DFT (r2SCAN) run on amorphous In-Ga-Zn-O (In:Ga:Zn = 3:2:1), O atom (bonded to 1 In and 2 Ga; 2.86 Å from the defect) at an O vacancy (charge +2; the missing O was bonded to 2 In, 1 Ga and 1 Zn; nearest metals In at 2.5 Å, Zn at 2.5 Å, In at 2.6 Å, Ga at 3.1 Å and Ga at 3.1 Å) (remark: not checked against measurements; a learned potential made the glass; without the cell's charged background, about 0.2 eV higher per unit of positive charge; with the core hole its sign may differ) finished: initial-state O 1s core-level binding energy shift relative to the O average in the defect-free film = 0.23 eV, O 1s binding energy shift without final-state effects, relative to the same atom in the absence of the defect = -0.09 eV
DFT (r2SCAN) run on amorphous In-Ga-Zn-O (In:Ga:Zn = 1:1:2), O atom (bonded to 2 In, 1 Ga and 1 Zn; 2.99 Å from the defect) at an O vacancy holding one H (charge -1; as H on metal; the missing O was bonded to 1 In, 1 Ga and 2 Zn; nearest metals In at 2.0 Å, Zn at 2.0 Å, Zn at 2.1 Å, Ga at 2.2 Å and Zn at 3.4 Å) (remark: not checked against measurements; a learned potential made the glass; metals trap two of the electrons, and in HSE06 such forms are almost never as stable as charge +1; without the cell's charged background, about 0.2 eV higher per unit of positive charge; with the core hole its sign may differ) finished: initial-state O 1s core-level binding energy shift relative to the O average in the defect-free film = 0.02 eV, O 1s binding energy shift without final-state effects, relative to the same atom in the absence of the defect = -0.42 eV
DFT (r2SCAN) run on amorphous In-Ga-O with In:Ga = 1:2, O atom (bonded to 1 In and 2 Ga; 3.57 Å from the defect) at an O vacancy (charge +2; the missing O was bonded to 3 Ga; nearest metals Ga at 2.1 Å, Ga at 2.4 Å, Ga at 2.5 Å, In at 3.2 Å and Ga at 3.3 Å) (remark: not checked against measurements; a learned potential made the glass; without the cell's charged background, about 0.2 eV higher per unit of positive charge; with the core hole its sign may differ) finished: initial-state O 1s core-level binding energy shift relative to the O average in the defect-free film = 0.41 eV, O 1s binding energy shift without final-state effects, relative to the same atom in the absence of the defect = 0.35 eV
DFT (r2SCAN) run on In2O3 in the amorphous state, O atom (neighbours In at 2.12 Å (which has 6 O), In at 2.13 Å (5 O), In at 2.17 Å (6 O), In at 2.17 Å (6 O)), undefected host, quenched structure no. 6 (remark: not checked against measurements; a learned potential made the glass) finished: initial-state O 1s core-level binding energy shift relative to the O average in the defect-free film = -0.06 eV
DFT (r2SCAN) run on amorphous Ga-Zn-O with Ga:Zn = 1:1, O atom (neighbours Ga at 1.83 Å (which has 4 O), Zn at 1.88 Å (3 O), Zn at 1.95 Å (4 O)), undefected host, quenched structure no. 3 (remark: not checked against measurements; a learned potential made the glass) finished: initial-state O 1s core-level binding energy shift relative to the O average in the defect-free film = -0.09 eV
DFT (r2SCAN) run on amorphous In-Ga-Zn-O (In:Ga:Zn = 4:1:1), O atom (bonded to 2 In, 1 Ga and 1 Zn; 3.49 Å from the defect) at an O vacancy (charge 0; the missing O was bonded to 2 In, 1 Ga and 1 Zn; nearest metals Zn at 1.7 Å, Ga at 2.0 Å, In at 2.4 Å, In at 2.6 Å and Ga at 3.2 Å) (remark: not checked against measurements; a learned potential made the glass; with the core hole its sign may differ) finished: initial-state O 1s core-level binding energy shift relative to the O average in the defect-free film = 0.63 eV, O 1s binding energy shift without final-state effects, relative to the same atom in the absence of the defect = 0.08 eV
DFT (r2SCAN) run on amorphous In-Ga-Zn-O (In:Ga:Zn = 2:1:2), O atom (bonded to 1 In and 3 Zn; 3.74 Å from the defect) at an O vacancy (charge +2; the missing O was bonded to 1 In, 1 Ga and 1 Zn; nearest metals Ga at 1.9 Å, Zn at 2.0 Å, In at 2.6 Å, Ga at 3.3 Å and Ga at 3.3 Å) (remark: not checked against measurements; a learned potential made the glass; includes a lasting rearrangement of the glass; without the cell's charged background, about 0.2 eV higher per unit of positive charge; with the core hole its sign may differ) finished: initial-state O 1s core-level binding energy shift relative to the O average in the defect-free film = -0.48 eV, O 1s binding energy shift without final-state effects, relative to the same atom in the absence of the defect = -0.06 eV
DFT (r2SCAN) run on amorphous In-Ga-Zn oxide (In:Ga:Zn = 2:1:3), O atom (bonded to 1 In, 1 Ga and 1 Zn; to 2 In, 1 Ga and 1 Zn without the defect; 2.65 Å from the defect) at interstitial H (charge -1; as H on metal; nearest metals Ga at 1.6 Å, In at 2.1 Å, In at 2.9 Å, Zn at 3.4 Å and Ga at 3.7 Å) (remark: not checked against measurements; a learned potential made the glass; usually not the lowest form at this charge; includes a lasting rearrangement of the glass; without the cell's charged background, about 0.2 eV higher per unit of positive charge; with the core hole its sign may differ) finished: initial-state O 1s core-level binding energy shift relative to the O average in the defect-free film = -0.13 eV, O 1s binding energy shift without final-state effects, relative to the same atom in the absence of the defect = -0.49 eV
DFT (r2SCAN) run on amorphous In-Zn-O with In:Zn = 5:1, O atom (neighbours Zn at 1.97 Å (which has 4 O), In at 2.23 Å (5 O), In at 2.27 Å (5 O), In at 2.33 Å (6 O); 2.8 Å from the defect) at interstitial H (charge -1; as H on metal; nearest metals In at 1.7 Å, In at 1.8 Å, In at 2.7 Å, Zn at 3.4 Å and Zn at 3.6 Å) (remark: not checked against measurements; a learned potential made the glass; usually not the lowest form at this charge; without the cell's charged background, about 0.2 eV higher per unit of positive charge; with the core hole its sign may differ) finished: initial-state O 1s core-level binding energy shift relative to the O average in the defect-free film = -0.28 eV, O 1s binding energy shift without final-state effects, relative to the same atom in the absence of the defect = -0.72 eV
DFT (r2SCAN) run on amorphous In-Ga-Zn-O (In:Ga:Zn = 2:3:1), O atom (bonded to 2 In and 1 Ga; to 3 In and 1 Ga without the defect; 2.73 Å from the defect) at an O vacancy (charge 0; the missing O was bonded to 1 In and 2 Ga; nearest metals In at 1.3 Å, Ga at 1.8 Å, Ga at 2.4 Å, In at 3.3 Å and Zn at 3.5 Å) (remark: not checked against measurements; a learned potential made the glass; with the core hole its sign may differ) finished: initial-state O 1s core-level binding energy shift relative to the O average in the defect-free film = 0.04 eV, O 1s binding energy shift without final-state effects, relative to the same atom in the absence of the defect = -0.21 eV
DFT (r2SCAN) run on amorphous In-Zn-O with In:Zn = 1:3, O atom (bonded to 4 Zn; 2.82 Å from the defect) at interstitial H (charge -1; as a hydroxyl; nearest metals Zn at 2.3 Å, Zn at 2.4 Å, Zn at 2.4 Å, In at 2.7 Å and Zn at 2.8 Å) (remark: not checked against measurements; a learned potential made the glass; it may ionize in a larger cell; metals trap two of the electrons, and in HSE06 such forms are almost never as stable as charge +1; includes a lasting rearrangement of the glass; without the cell's charged background, about 0.2 eV higher per unit of positive charge; with the core hole its sign may differ) finished: initial-state O 1s core-level binding energy shift relative to the O average in the defect-free film = -0.41 eV, O 1s binding energy shift without final-state effects, relative to the same atom in the absence of the defect = -0.28 eV
DFT (r2SCAN) run on amorphous In-Ga-Zn-O (In:Ga:Zn = 5:1:3), O atom (bonded to 2 In, 1 Ga and 1 Zn; 2.57 Å from the defect) at an O vacancy with one H 3.8 Å away (charge -1; as H on metal; the missing O was bonded to 1 Ga and 2 Zn; the metals nearest to the vacant site are In at 1.6 Å, In at 1.8 Å, Zn at 1.9 Å, Zn at 3.5 Å and In at 3.6 Å) (remark: not checked against measurements; a learned potential made the glass; it may ionize in a larger cell; metals trap two of the electrons, and in HSE06 such forms are almost never as stable as charge +1; without the cell's charged background, about 0.2 eV higher per unit of positive charge; with the core hole its sign may differ) finished: initial-state O 1s core-level binding energy shift relative to the O average in the defect-free film = 0.44 eV, O 1s binding energy shift without final-state effects, relative to the same atom in the absence of the defect = 0.07 eV